DFT results

Task: estimate the r²SCAN result for Fe$_3$InSn$_5$ [P6/mmm].
Answer: net magnetization 0.83 Bohr magnetons per atom